Simulation summary

According to r²SCAN, GdFe2AsN [Cmcm] has a nearest-neighbour Fe–N distance of 1.89 Å, a nearest-neighbour Fe–As distance of 2.39 Å and a nearest-neighbour Gd–N distance of 2.58 Å. At the r²SCAN level, Sr2Mg16In [R3m] shows a nearest-neighbour Mg–In distance of 2.99 Å, a closest Mg–Mg contact distance of 3.01 Å, a nearest-neighbour Sr–In distance of 3.57 Å and a nearest-neighbour Sr–Mg distance of 3.69 Å. According to r²SCAN, Hf3GeN [Cmcm] has a nearest-neighbour Hf–N distance of 2.22 Å and a nearest-neighbour Hf–Ge distance of 2.70 Å. At the r2SCAN+U level, Ba2CuMn2F14 [C2/c] shows a nearest-neighbour Mn–F distance of 1.77 Å, a nearest-neighbour Cu–F distance of 1.82 Å and a nearest-neighbour Ba–F distance of 2.57 Å. According to r2SCAN+rVV10, CsTlNpSe3 [P2_1/m] has a nearest-neighbour Np–Se distance of 2.71 Å, a nearest-neighbour Tl–Se distance of 3.00 Å and a nearest-neighbour Cs–Se distance of 3.49 Å. According to r2SCAN+U+rVV10, Ag2NiBr6 [P2_1/c] has a nearest-neighbour Ni–Br distance of 2.49 Å and a nearest-neighbour Ag–Br distance of 2.58 Å. At the r2SCAN+rVV10 level, Y5RuSb2 [Pnma] shows a nearest-neighbour Y–Ru distance of 2.75 Å and a nearest-neighbour Y–Sb distance of 3.12 Å. At the r²SCAN level, Nb12AlSn3 [Pmmm] shows a closest Nb–Nb contact distance of 2.50 Å, a nearest-neighbour Nb–Al distance of 2.87 Å and a nearest-neighbour Nb–Sn distance of 2.95 Å. According to r2SCAN+rVV10, CsRhGe [P4/nmm] has a nearest-neighbour Rh–Ge distance of 2.43 Å and a nearest-neighbour Cs–Ge distance of 3.61 Å. At the r²SCAN level, Hf7N8 [P-1] shows a nearest-neighbour Hf–N distance of 2.19 Å. According to r²SCAN, Ce4PaO10 [I4/mmm] has a nearest-neighbour Ce–O distance of 2.31 Å and a nearest-neighbour Pa–O distance of 2.31 Å. At the r²SCAN level, Y2AgAu4Al3 [P-4m2] shows a nearest-neighbour Au–Al distance of 2.43 Å, a nearest-neighbour Ag–Au distance of 2.69 Å and a nearest-neighbour Y–Au distance of 3.22 Å.